Compound, Symmetry, System, Functional, Remark, Result
"Si-terminated MnP-type NiSi(001) with 15.6 O atoms per nm², deposited at random and annealed", -, "average of 2 samples, as-cut top layer 0.59 Å above the next (Ni) layer, surface cell area 103 Å²", r2SCAN + Boltzmann transport, this method missed its lab check on pure metals; the bare face reconstructs in this cell, "diffuseness 1 - p of electron scattering (share of drift momentum lost, 0 if specular) 0.549; added resistivity times thickness per surface of a thick film (averaged over current directions) 9.70 μΩ cm nm; added resistivity times thickness per surface of a thick film (current along [010]) 14.77 μΩ cm nm; added resistivity times thickness per surface of a thick film (current along [100]) 4.71 μΩ cm nm"
bare W(110), -, "reaction C5H5* + H* → CpH (ligand's removal by adsorbed hydrogen; following CpH → C5H5* + H*), 1.13 nm² cell", rev-vdW-DF2//r2SCAN+rVV10, not checked against measurements, "reaction energy (to the separated products) 3.19 eV; reaction energy (to the adsorbed products, before desorption) 0.75 eV; desorption energy of the gaseous product 2.44 eV"
"Sn-doped GaAs (F-43m, 6.9×10²⁰ cm⁻³, 3.12% of Ga sites substituted)", -, "periodic neutral impurities, r2SCAN lattice of the undoped host, spin-orbit coupling neglected", DFT (r2SCAN), not checked against measurements; the sampled k-points may miss some valleys, Fermi level above the conduction band edge (undoped host with as many electrons in jellium) 0.744 eV
the gas-phase ion-pair formation e⁻ + Ta(NtBu)H2 → TaH2⁻ + NtBu⁺ (rearranged) + e⁻, -, -, ωB97M-V//ωB97X-D3(BJ), not checked against measurements; a ground state's spin is unsure, thermochemical threshold energy at 0 K 11.39 eV
a-InGaZnO₄ cooled at a rate of 3 × 10¹² K/s, -, "O atom (bonded to 2 In and 1 Zn; 3.74 Å from the defect) at an O vacancy holding two H (charge 0; as two H on metals; the missing O was bonded to 2 In and 1 Ga; nearest metals Ga at 1.9 Å, In at 2.0 Å, In at 2.5 Å, Zn at 3.1 Å and Ga at 3.4 Å)", LAK on r2SCAN geometries, such values missed their lab check; a learned potential made the glass, quadrupole coupling C_Q of ¹⁷O 4.32 MHz
clean Ge(001)-(2×1), -, "reaction GeH4(g) → GeH3* + H* (dissociative adsorption; GeH3 goes to the P atom and H to the Ge atom) at the two atoms of one dimer (bare Ge and bare P), 2.56 nm² supercell", r2SCAN+rVV10, -, zero-point correction to the activation barrier (from the adsorbed state) -0.03 eV; zero-point correction to the transition-state energy (relative to the separated reactants) -0.01 eV; zero-point correction to the adsorption energy before reaction 0.02 eV; zero-point correction to the reaction energy (from the separated reactants to the product) 0.05 eV
"Si-N bond breaking by 2 HF (aqueous, Si3N4 cluster model Si(NH₂)₃-NH₂)", -, "3 extra explicit H2O, [preassociated etchant] = 1 M, associative mechanism", ωB97M-V/SMD//B3LYP-D4, this method missed its lab check, electronic energy of the reactant complex relative to the separated reactants -81.4 kJ/mol; electronic energy of the first transition state relative to the separated reactants (Si-F forms) -68.3 kJ/mol; electronic energy of the first intermediate relative to the separated reactants (adduct) -123.3 kJ/mol; electronic energy of the second transition state relative to the separated reactants (2 H transfers) -114.6 kJ/mol; electronic energy of the second intermediate relative to the separated reactants (adduct) -167.2 kJ/mol; electronic energy of the third transition state relative to the separated reactants (Si-N breaks) -109.4 kJ/mol
the gas-phase dissociative electron attachment e⁻ + SiFBrI → SiBrI + F⁻, -, -, ωB97M-V//ωB97X-D3(BJ), not checked against measurements, thermochemical threshold energy at 0 K 1.22 eV
RuF₂Cl + F⁺ dissociation channel of isolated RuF₃Cl⁺, -, -, ωB97M-V//ωB97X-D3(BJ), not checked against measurements; a ground state's spin is unsure, dissociation energy at 0 K 9.58 eV
gas-phase reaction AsH2(SMe) → AsH + MeSH, -, -, PBE0-D3(BJ), not checked against measurements, reaction enthalpy at 298 K 176.3 kJ/mol; reaction entropy at 298 K and 1 bar 148 J/(mol K)
Sr₂LiGe₃, "Fmmm, #69", "relaxed using the r2SCAN functional, a the shortest axis and c the longest", r2SCAN + SOC, -, ballistic conductance per area (across the (001) plane) 0.0709 ×10¹⁵ S/m²; ballistic conductance per area (across the (100) plane) 0.108 ×10¹⁵ S/m²; ballistic conductance per area (across the (010) plane) 0.0538 ×10¹⁵ S/m²; ballistic conductance per area (across the (110) plane) 0.0865 ×10¹⁵ S/m²; ballistic conductance per area (across the (101) plane) 0.100 ×10¹⁵ S/m²; ballistic conductance per area (across the (011) plane) 0.0672 ×10¹⁵ S/m²
"free-standing wz-GaN(101̄0) (bulk space group P6_3mc, thickness of 6 cation layers)", -, "2×1 slab, coverage of 2 H₂O per 33 Å² on each face", r2SCAN+rVV10, not checked against measurements, surface stress along the cell's 6.37 Å edge (positive if tensile) 0.14 N/m; surface stress perpendicular to the cell's 6.37 Å edge (positive if tensile) -0.11 N/m; magnitude of the shear surface stress along the cell's 6.37 Å edge 0.00 N/m
amorphous In-Ga-Zn oxide (In:Ga:Zn = 3:1:1), -, "H atom (neighbours Zn at 1.67 Å (which has 4 O), In at 1.94 Å (5 O); nearest O at 2.76 and 2.77 Å) at interstitial H (charge -1; as H on metal; nearest metals Zn at 1.7 Å, In at 1.9 Å, In at 3.0 Å, In at 3.3 Å and Ga at 3.4 Å)", LAK on r2SCAN geometries, "such values missed their lab check, which had only other elements; a learned potential made the glass; usually not the lowest form at this charge", quadrupole coupling C_Q of ²H 0.064 MHz; field-gradient asymmetry η 0.27
Sn–O bond cleavage in Sn(OH)₃-OSn(OH)₃ (a cluster model of SnO₂) by HF in aqueous solution, -, "no further explicit waters, etchant at 1 mol/L, a path on which the metal first binds the new group", ωB97M-V/SMD//B3LYP-D4, "this method missed its lab check; the metal has fewer neighbors than in many solids, so may react far more easily than its film; the metal may hold too few waters; ωB97M-V's barriers on metals are below measured ones; forms with a further bridge, which can be much lower, were left out", gas-phase electronic part of the Gibbs energy barrier at 25 °C 52.0 kJ/mol; continuum solvation part of the Gibbs energy barrier at 25 °C 26.4 kJ/mol; zero-point part of the Gibbs energy barrier at 25 °C -12.2 kJ/mol; thermal enthalpy part of the Gibbs energy barrier at 25 °C -1.1 kJ/mol; entropic (-TΔS) part of the Gibbs energy barrier at 25 °C 1.4 kJ/mol
F on O's site in amorphous Ga-Zn oxide (Ga:Zn = 1:2), -, "at an O site originally bonded to Ga at 1.92 Å, Zn at 1.96 Å, Zn at 1.99 Å, Zn at 2.09 Å, Fermi level at the conduction band minimum, against ½F2 and ½O2", DFT (r2SCAN), "a learned potential made the glass; not checked against measurements; one site in one model; the ion has left its site, so it's more like an interstitial near a neutral vacancy; includes a lasting rearrangement of the glass", formation energy (charge -1) -0.24 eV
Al (fcc) sigma-7 (321)[1̄11] symmetric tilt grain boundary with Bi solute, -, "most energetically favourable site, 1 impurity atom per 1.19 nm²", DFT (r2SCAN), -, shortest Bi-Al distance from the solute 2.97 Å; Bader charge of the Bi solute -0.55 e; Voronoi volume of the Bi solute 21.5 Å³